HSE06//r²SCAN+rVV10 predicts that the removal of one surface atom as SiF2(g) on initially bare Si(100), with buckled dimers (p(2×2)), after adsorbing 3.4 HF per nm² (1.18 nm² cell) (remark: not checked against measurements; an upper bound) has a lowest removal energy found among the sites, with any ligands supplied by the surface of 5.12 eV.